Computed values

According to r2SCAN+SOC, the neutral zirconium vacancy in ZrZnGa2 (#123) (32-atom supercell) has a mean density of states in a window of roughly ±0.4 eV centred on EF of 0.291 states/eV per atom.
According to hybrid DFT (HSE06), a (11-20) slab of Co2Ni7 (~8 Å slab cut parallel to {211} of the cubic parent structure, with Cu occupying the outermost Ni sites) has a theoretical electronic band gap of 0.00 eV.